First-principles data

## amorphous InGaZnO4 cooled from the melt at 270 K/ps, Ga atom (bonded to 4 O at 1.80 to 1.87 Å), defect-free quenched configuration #4
LAK on r2SCAN geometries results
remark: such values missed their lab check; a learned potential made the glass
⁷¹Ga NMR quadrupolar coupling parameter C_Q: -11.6 MHz